DFT results

BiO2 (space group Pnna) | r²SCAN (remark: has imaginary modes) | optical permittivity ε_opt: 6.25 | refractive index n: 2.50 | optical anisotropy Δn: 0.169 | reflectivity below the band gap: 0.184 | clamped-ion polarisability: 6.79 Å³ per formula unit | ωLO,max: 651 cm^-1
triclinic KGdMo2O8 | r²SCAN | K-projected mean phonon frequency: 136 cm^-1 | Gd-projected mean phonon frequency: 125 cm^-1 | Mo-projected mean phonon frequency: 284 cm^-1 | O-projected mean phonon frequency: 436 cm^-1
Hg2P3Cl (space group C2/c), electrons | r²SCAN + spin-orbit coupling | largest ratio of power factor to scattering time at room temperature with a thermopower of at least 100 μV/K in magnitude: 4.6 ×10¹⁰ W/(m K² s) | largest ratio of power factor to scattering time at 600 K with a thermopower of at least 100 μV/K in magnitude: 12 ×10¹⁰ W/(m K² s)
PbBi4Te7 (space group No. 164) | r²SCAN+rVV10 and r²SCAN | main Raman peak position: 109 cm^-1 | area fraction of the most intense Raman line in per cent: 49 | scattering efficiency of the most intense Raman band: 460000 ×10⁻⁹ per cm per sr | total Raman scattering efficiency: 930000 ×10⁻⁹ per cm per sr | orientationally averaged clamped-ion permittivity: 24.23
HfSnO4 (space group No. 119) | r²SCAN | main Raman peak position: 539 cm^-1 | area fraction of the most intense Raman line in per cent: 25 | scattering efficiency of the most intense Raman band: 84 ×10⁻⁹ per cm per sr | total Raman scattering efficiency: 330 ×10⁻⁹ per cm per sr | orientationally averaged clamped-ion permittivity: 3.81
Zr2V3Ru (space group No. 194) | r²SCAN | pressure coefficient of the highest-frequency mode: 3.3 cm-1/GPa | mode gamma of the highest-energy phonon: 1.65 | K: 161 GPa
Sc4SbTe3 (space group I4/mmm) | r²SCAN | EPC constant λ: 0.40 | Σλ_ν/λ for the three lowest phonon branches (ν = 1–3): 16 % | Tc: 0.25 K | superconducting Tc from anisotropic theory: 0.72 K | superconducting transition temperature from the McMillan formula: 0.29 K | Allen-Dynes superconducting critical temperature: 0.29 K
VFe4AlSi2 (space group No. 166), at 300 K | r²SCAN | median free path of the heat carriers: 42 nm | median speed of heat-carrying phonons: 3.7 km s⁻¹ | median τ of heat-carrying phonons: 14 ps
Laves phase RbBi2 | r²SCAN+rVV10 (remark: without LO-TO splitting) | highest phonon wavenumber at q = 0 (without LO–TO splitting): 81 cm^-1
LaRuGe3 (space group No. 107) | r²SCAN | pressure coefficient of the highest-frequency mode: 3.9 cm-1/GPa | mode gamma of the highest-energy phonon: 1.50 | smallest Gruneisen parameter of phonon modes at 50 cm-1 and above: 0.5 | K: 104 GPa
LiAlP2S6 (space group No. 15) | r²SCAN+rVV10 | heat capacity per unit mass at constant volume and 298 K: 0.720 J/g·K
defect chalcopyrite CdGa2Se4, holes | HSE06 + spin-orbit coupling | thermoelectric power at room temperature and a carrier density of 1e+18 cm⁻³: 483 μV K⁻¹ | thermoelectric power at room temperature and a carrier density of 1e+19 cm⁻³: 299 μV K⁻¹ | thermoelectric power at room temperature and a carrier density of 1e+20 cm⁻³: 160 μV K⁻¹ | thermoelectric power at room temperature and a carrier density of 1e+21 cm⁻³: 63 μV K⁻¹